| crystal | space group | case | functional | remark | γ_surf [J m⁻²] | experiment |
|---|---|---|---|---|---|---|
| Co2B (dicobalt boride) | I4/mcm | (101)-oriented surface, 6.4 Å thick film | MACE-MPA-0 (machine-learned potential) | - | 2.69 | - |
| (111)-oriented L12 HfRh3 surface | - | 9.1 Å thick film | WC | doubtful: it includes the strain energy of another functional's geometry | 2.38 | - |
| zinc-blende AlAs | F-43m | (110) surface, 16.2 Å film | PET-MAD-S 1.6 (machine-learned potential) | - | 0.84 | - |
| (11-20)-oriented ilmenite cadmium metastannate surface | - | 11.0 Å thick film | DFT (PBE) | doubtful: it includes the strain energy of another functional's geometry | 1.03 | - |
| GeTe (germanium(II) telluride) | P63/mmc | (10-10)-oriented surface, 11.0 Å thick film | SevenNet-0 (machine-learned potential) | - | 0.21 | - |
| (010)-oriented In2GaAsSb2 surface | Imm2 | 13.5 Å thick film | rVV10 | doubtful: it includes the strain energy of another functional's geometry | 0.53 | - |
| LaTaO4 (lanthanum orthotantalate) | I-4m2 | (100)-oriented surface, 4.0 Å thick film | DFT (PBEsol) | - | 0.48 | - |
| (11-20)-oriented In2GaAl2As5 surface | R3m | 8.4 Å thick film | PET-OMAD-S (machine-learned potential) | - | 0.59 | - |
| (100)-oriented anti-rutile dititanium nitride surface | - | 12.4 Å thick film | DFT (PBE) | - | 2.77 | - |
| (11-20)-oriented CdZnO2 surface | R3m | 6.9 Å thick film | PBE+D3(BJ) | doubtful: it includes the strain energy of another functional's geometry | 0.87 | - |
| (10-10)-oriented ScRuGe surface | P-62m | 11.9 Å thick film | PET-OMAD-S (machine-learned potential) | - | 2.10 | - |
| (110)-oriented CsCl-type CoFe surface | - | 5.9 Å thick film | DFT (LDA) | doubtful: it includes the strain energy of another functional's geometry | 3.15 | - |
| (100)-oriented Li2AgSb surface | Cmcm | 8.1 Å thick film | DFT (PBE) | - | 0.38 | - |
| CoPd | Pmmm | (110) surface, 8.5 Å film | PET-OMat-S (machine-learned potential) | - | 1.49 | - |
| zinc-blende GaP | F-43m | (110) surface, 13.5 Å film | PBE+D3(BJ) | - | 1.02 | surface energy = 1.5 J/m² (single crystal, (110) face, indentation bend fracture) |
| (110)-oriented MnIrB4 surface | Pmm2 | 9.7 Å thick film | DFT (PBEsol) | doubtful: it includes the strain energy of another functional's geometry | 2.26 | - |
| (110)-oriented PtNiSi2 surface | P4mm | 6.9 Å thick film | DFT (LDA) | - | 1.04 | - |
| (100)-oriented Zn5S2Se2Te surface | I-4m2 | 6.1 Å thick film | DFT (PBE) | - | 0.34 | - |
| (11-20)-oriented LiCrSSe surface | R3m | 7.2 Å thick film | AM05 | doubtful: it includes the strain energy of another functional's geometry | 0.77 | - |
| (100)-oriented LaSi2NbO8 surface | I-4m2 | 10.3 Å thick film | DFT (PBEsol) | - | 0.44 | - |
| (11-20)-oriented wurtzite zinc monoselenide surface | P63mc | 6.1 Å thick film | DFT (LDA) | - | 0.51 | ZnSe (F-43m): surface energy = 0.6 J/m² ((110) face, fracture energy, fracture experiments) |
| (010)-oriented MgZn3O4 surface | Amm2 | 11.7 Å thick film | rigid-ion Morse (force field) | doubtful: the cell's symmetry or starting geometry may have kept it from a lower structure | 2.84 | - |
| Pd2InSb | Pmma | (100) surface, 7.9 Å film | PET-OMat-S (machine-learned potential) | - | 0.45 | - |
| SiC2 (silicon dicarbide) | P-3m1 | (10-11)-oriented surface, 11.9 Å thick film | non-SCC DFTB (tight binding) | - | 2.10 | - |
| alpha-LiGaO2 | R-3m | (11-20) surface, 5.8 Å film | SevenNet-l3i5 (machine-learned potential) | - | 1.32 | - |
| (100)-oriented TiNiSi2 surface | Pmn21 | 5.7 Å thick film | DFT (LDA) | - | 1.84 | - |
| LaO | Fm-3m | (110) surface, 5.4 Å film | MACE-MPA-0 (machine-learned potential) | - | 1.26 | - |
| (010)-oriented orthorhombic calcium dichloride surface | Pnnm | 12.8 Å thick film | DFT (PBEsol) | - | 0.28 | - |
| (11-20)-oriented LiInAsCl surface | R3m | 6.3 Å thick film | revPBE | - | 0.37 | - |
| Ni2Cu | I4/mmm | (100) surface, 4.9 Å film | PET-OMat-S (machine-learned potential) | - | 2.21 | - |
| NbAs2 | C2/m | (100) surface, 8.2 Å film | PET-MAD-S 1.6 (machine-learned potential) | - | 1.46 | - |
| Fe3C2 | I4/mmm | (110) surface, 4.0 Å film | DFT (PBE) | - | 0.77 | - |